Computed values

LDA run on barium manganese arsenide (BaMn₂As₂) (I4/mmm), ε_biax = -1% in the (001) plane (remark: doubtful) finished: density of electronic states g(E) within roughly 0.2 eV on either side of the Fermi level = 0.443 states/eV per atom
SCAN run on lithium vanadium disulfide (LiVS₂) (P3̄m1) finished: density of electronic states g(E) within roughly 0.2 eV on either side of the Fermi level = 0.407 states/eV per atom, ⟨v_F⟩ = 3.144 10⁵ m/s
rev-vdW-DF2 run on PbWS2Se2 (P2/m) (remark: doubtful) finished: density of electronic states g(E) within roughly 0.2 eV on either side of the Fermi level = 0.323 states/eV per atom
WC run on B2 PdTi finished: density of electronic states g(E) within roughly 0.2 eV on either side of the Fermi level = 1.507 states/eV per atom, ⟨v_F⟩ = 3.684 10⁵ m/s
LDA run on ordered MgS₀.₈Te₀.₂ (R3̄m) finished: density of electronic states g(E) within roughly 0.2 eV on either side of the Fermi level = 0.054 states/eV per atom
vdW-DF run on Y₄BiAsO₄ (C2/m), uniaxially strained by -3% along [010] finished: density of electronic states g(E) within roughly 0.2 eV on either side of the Fermi level = 0.143 states/eV per atom, E(ε) − E(0) = 5.423 meV/atom, uniaxial stress σ (positive in tension) = -2.700 GPa
PBE run on CdHg₃SeTe₃ (P4/mmm) finished: density of electronic states g(E) within roughly 0.2 eV on either side of the Fermi level = 0.505 states/eV per atom
PBE run on InAlNSb (R3m) finished: density of electronic states g(E) within roughly 0.2 eV on either side of the Fermi level = 0.245 states/eV per atom
LDA run on TaWRu2 (Pmmm), at 15 GPa finished: density of electronic states g(E) within roughly 0.2 eV on either side of the Fermi level = 0.952 states/eV per atom, ⟨v_F⟩ = 4.683 10⁵ m/s
LDA run on manganese zinc telluride MnZnTe₂ (P4̄m2) (remark: not the ground state; doubtful) finished: density of electronic states g(E) within roughly 0.2 eV on either side of the Fermi level = 0.323 states/eV per atom, spin polarisation near the Fermi level = -32.84 %, energy relative to the Pnnm phase = -9.08 meV/atom
WC run on RuCoPtIr (P4mm) finished: density of electronic states g(E) within roughly 0.2 eV on either side of the Fermi level = 1.123 states/eV per atom, ⟨v_F⟩ = 3.676 10⁵ m/s, spin polarisation near the Fermi level = -29.68 %, largest single-site spin moment (m_max) = 1.548 μ_B
SCAN run on calcium titanium niobium oxide Ca₂TiNbO₆ (P4/mmm), same cell size and shape as Sr₂TiNbO₆ finished: density of electronic states g(E) within roughly 0.2 eV on either side of the Fermi level = 0.203 states/eV per atom
PBEsol run on titanium aluminum silicide Ti₄AlSi₃ (Pm), ε_biax = -0.8% in the (010) plane finished: density of electronic states g(E) within roughly 0.2 eV on either side of the Fermi level = 0.518 states/eV per atom, E(ε) − E(0) = 1.669 meV/atom, mean biaxial stress (tension positive) = -2.065 GPa
PBEsol run on hafnium titanium nickel silicide HfTi₂NiSi₄ (Pm) finished: density of electronic states g(E) within roughly 0.2 eV on either side of the Fermi level = 0.545 states/eV per atom
PBE run on Hg4PbSiP4 (Amm2) (remark: doubtful: the cell's symmetry or starting geometry may have kept it from a lower structure) finished: density of electronic states g(E) within roughly 0.2 eV on either side of the Fermi level = 0.299 states/eV per atom
r²SCAN run on intermetallic Ag₃Cu₂NiPb₂ (Amm2) finished: density of electronic states g(E) within roughly 0.2 eV on either side of the Fermi level = 0.366 states/eV per atom